First-principles data

Sc2Ag8Zn in #12 by DFT-r2SCAN -> interband contribution to ε2 at 0.5 eV 76, interband contribution to ε2 at 0.75 eV 44, interband contribution to ε2 at 1 eV 29, interband contribution to ε2 at 1.25 eV 20, interband contribution to ε2 at 1.5 eV 19, interband contribution to ε2 at 2 eV 14
RbMo3Se3 in #176 by DFT-r2SCAN -> interband contribution to ε2 at 0.5 eV 0.00, interband contribution to ε2 at 0.75 eV 0.00, interband contribution to ε2 at 1 eV 0.00, interband contribution to ε2 at 1.25 eV 0.03, interband contribution to ε2 at 1.5 eV 2.6, interband contribution to ε2 at 2 eV 2.6
Sr2Rh4ZnSn3 in #115 by DFT-r2SCAN -> (ρλ)_max (worst transport axis) 29.1 ×10⁻¹⁶ Ω m²
TiCuAs2 in P4/nmm by DFT-r2SCAN -> avg. Bader charge (Ti) 1.46 e, avg. Bader charge (Cu) 0.14 e, avg. Bader charge (As) -0.80 e
V5WSi2 in P-4m2 by DFT-r2SCAN -> unscreened plasma frequency 2.85 eV, vF,rms 1.84 ×10⁵ m/s, interconnect figure of merit ρλ 12.6 ×10⁻¹⁶ Ω m², minimum plasma frequency 2.57 eV, largest principal plasma frequency 2.97 eV, ρ0λ along the best axis 11.8 ×10⁻¹⁶ Ω m²
La2Pd2AsPO2 in #99 by DFT-r2SCAN -> bulk modulus B0 94 GPa
SrCaGaAl in #38 by DFT-r2SCAN -> DOS at EF 0.61 per eV per atom
Mg6GaSn in P4/mmm by DFT-r2SCAN -> unscreened plasma frequency 6.99 eV, vF,rms 10.7 ×10⁵ m/s, interconnect figure of merit ρλ 11.1 ×10⁻¹⁶ Ω m², minimum plasma frequency 6.85 eV, largest principal plasma frequency 7.06 eV, ρ0λ along the best axis 11.0 ×10⁻¹⁶ Ω m²
Co2CrGa in #123 by DFT-r2SCAN -> number of 3d electrons per cobalt atom in filled states 7.9, occupied Co 3d band centre relative to EF -2.00 eV, number of 3d electrons per chromium atom in filled states 5.1, occupied Cr 3d band centre relative to EF -2.08 eV, number of 4s electrons per gallium atom in filled states 1.1, occupied Ga 4s band centre relative to EF -7.54 eV
Sr2YAlS5 in #36 by r²SCAN shifted to the HSE06 gap -> index of refraction along a at a wavelength of 589 nm 2.32, nb(589 nm) 2.28, nc(589 nm) 2.29
PdSnF6 in #163 by DFT-r2SCAN -> number of 4d electrons per palladium atom in filled states 8.2, occupied Pd 4d band center relative to the valence band maximum -1.20 eV, number of 5s electrons per tin atom in filled states 0.5, occupied Sn 5s band center relative to the valence band maximum -7.32 eV, number of 5p electrons per tin atom in filled states 0.6, occupied Sn 5p band center relative to the valence band maximum -4.89 eV
InTeS in #14 by r²SCAN+rVV10 -> elastic constant C46 -0.2 GPa
Sc6Sb5Se in C2/m by DFT-r2SCAN -> (ρλ)_max (worst transport axis) 35.4 ×10⁻¹⁶ Ω m²
SrCr2As2 in #139 by DFT-r2SCAN -> DOS at EF 0.51 per eV per atom
PbUCl6 in #163 by r²SCAN+U -> ⟨V_Bader⟩(Pb) 24.5 Å³, ⟨V_Bader⟩(U) 19.1 Å³, ⟨V_Bader⟩(Cl) 34.1 Å³
Fe2CoSn3 in Cmmm by DFT-r2SCAN -> electric field gradient Vzz at Fe -3.61 ×10²¹ V/m², Fe quadrupolar asymmetry parameter ηQ 0.54, electric field gradient Vzz at Co 1.11 ×10²¹ V/m², Co quadrupolar asymmetry parameter ηQ 0.77, modulus of the cobalt nuclear quadrupole coupling e²Qq/h 11.3 MHz, highest-frequency Co NQR line 2.26 MHz